{"formula": "Ta diffusion along the coincidence interface of Rh(111) with O-terminated α-quartz SiO2(0001)", "case": "matched at 13:4 surface cells, rotated by 13.9°, SiO2 strained by -1.5% and -1.5%", "xc": "DFT-PBEsol", "remark": "the same calculation in r2SCAN missed its lab check; an idealized interface; metastable, as the host can rebuild around the defect", "energy of the Ta interstitial or interstitialcy above the most stable state of Ta there [eV]": 1.59}